Calculated properties

| compound | space group | case | theory | remark | result | experiment |
|---|---|---|---|---|---|---|
| InLu₃P | #221 | - | PET-OMAD-S (machine-learned potential) | - | aggregate compressional wave velocity V_P 3.735 km/s; polycrystalline transverse sound velocity 2.078 km/s; Debye temperature from elastic constants 232.9 K | - |
| AlScN₂ | #115 | -1.6% biaxial strain in the (001) plane | PET-MAD-S 1.6+D3(BJ) (machine-learned potential) | without LO-TO splitting | highest-frequency Γ mode without LO–TO splitting 711 cm-1 | - |
| MoVC | #156 | - | GGA-PBEsol | - | average volume per atom 11.4 Å^3/atom | - |
| RuZrNbC | #187 | - | PET-MAD-S 1.6 (machine-learned potential) | - | average volume per atom 14.7 Å^3/atom | - |
| TiNbC2 | P4/mmm | - | DFT-LDA | - | density of states within about 0.2 eV of the Fermi energy 0.313 states/eV per atom; average electron speed at the Fermi level 6.472 10⁵ m/s | - |
| SnO₂ (tin dioxide) | #122 | - | PBE0@PBE | - | calculated min. direct gap 4.678 eV | SnO2 (P42/mnm): band gap = 3.6 eV (bulk) |
| GaBP₂ | #156 | - | PET-OMat-S (machine-learned potential) | without LO-TO splitting | highest-frequency Γ mode without LO–TO splitting 685 cm-1 | - |
| TiSiC₂ | #115 | - | PET-MAD-S 1.6 (machine-learned potential) | - | bulk modulus B 190 GPa | - |